Computed values

TaCl<sub>5</sub> (C2/m) was studied in r²SCAN, where its cohesive energy equals 4.00 eV per atom.